{"compound": "α-cristobalite SiO2(101) with 4.9 single silanols per nm²", "system": "reaction O-VO(OiPr)2* → O-VHO(OiPr)* + Me2C=O (β-hydride elimination; following O-H* + VO(OiPr)3 → O-VO(OiPr)2* + iPrOH; the grafted V is bonded to one O of the surface), 1.63 nm² cell", "method": "transition-state theory on RPBE//r2SCAN+rVV10", "remark": "not checked against measurements", "log10 of the rate constant of crossing the barrier in s⁻¹ (100 °C)": -15.2, "log10 of the rate constant of crossing the barrier in s⁻¹ (200 °C)": -9.2, "log10 of the rate constant of crossing the barrier in s⁻¹ (300 °C)": -5.3, "log10 of the rate constant of crossing the barrier in s⁻¹ (400 °C)": -2.6}
{"compound": "Si(100)-2×1 slab with the dangling bond of every dimer atom saturated by one H", "system": "reaction Si-H* + Al(OMe)3 → Si-Al(OMe)2* + MeOH (ligand exchange on a hydrogen-ended surface), calculated in a cell of 1.18 square nanometers", "method": "transition-state theory on HSE06-D3(BJ)//r2SCAN+rVV10", "remark": "not checked against measurements; the products lie above the transition state", "log10 of the rate constant of crossing the barrier in s⁻¹ (from the adsorbed state, 100 °C)": 1.5, "log10 of the rate constant of crossing the barrier in s⁻¹ (from the adsorbed state, 200 °C)": 3.9, "log10 of the rate constant of crossing the barrier in s⁻¹ (from the adsorbed state, 300 °C)": 5.5, "log10 of the rate constant of crossing the barrier in s⁻¹ (from the adsorbed state, 400 °C)": 6.7}
{"compound": "hydroxyl-covered α-Al2O3(0001) surface bearing 15.3 bridging OH groups nm⁻²", "system": "reaction O-WCl4* + H2O → O-WCl3(OH)* + HCl (co-reactant's ligand exchange; following O-H* + WCl5 → O-WCl4* + HCl; the grafted W is bonded to one O of the surface), cell cross-section 1.37 nm² parallel to the surface", "method": "transition-state theory on rev-vdW-DF2//r2SCAN+rVV10", "remark": "r2SCAN+rVV10 missed its lab check on barriers", "log10 of the rate constant of crossing the barrier in s⁻¹ (from the adsorbed state, 300 °C)": 5.8, "log10 of the rate constant of crossing the barrier in s⁻¹ (from the adsorbed state, 400 °C)": 6.8}
{"compound": "otherwise H-passivated Ge(001)-2×1 surface", "system": "reaction CH3* + H* → CH4(g) (recombinative desorption) at neighbouring atoms of two dimers in one row (Ge-CH3 and Ge-H), cell cross-section 2.56 nm² parallel to the surface", "method": "transition-state theory on RPBE//r2SCAN+rVV10", "remark": "r2SCAN+rVV10 missed its lab check on barriers", "log10 of the rate constant of crossing the barrier in s⁻¹ (300 °C)": -6.2, "log10 of the rate constant of crossing the barrier in s⁻¹ (400 °C)": -3.3, "log10 of the rate constant of crossing the barrier in s⁻¹ (500 °C)": -1.2}
{"compound": "amorphous Si3N4 with 4.3 NH2 and 4.3 NH per nm²", "system": "etch step (*N)3SiF + HF(g) + HF(g) → (*N)2SiF2 + *NH + HF(g) (HF breaking the Si-N back bond, with a second HF as the proton's relay), at the Si that starts bonded to F at 1.61, N at 1.74, N at 1.74 and N at 1.75 Å, whose 1.74 Å bond breaks, 1.16 nm² cell", "method": "transition-state theory on r2SCAN+rVV10", "remark": "this method missed its lab check on barriers; a barrierless path may exist; a higher saddle may lie on the way; a lower path may exist; a proton is already shared or passed in the adsorbed state; its edge-sharing tetrahedra may be unusually reactive; one patch of a glass that a learned potential made; one site of one small amorphous model; the surface is metastable, as it has a lower form", "log10 of the rate constant of crossing the barrier in s⁻¹ (from the adsorbed state, 25 °C)": -25.1, "log10 of the rate constant of crossing the barrier in s⁻¹ (from the adsorbed state, 250 °C)": -8.7, "log10 of the rate constant of crossing the barrier in s⁻¹ (from the adsorbed state, 600 °C)": 0.1}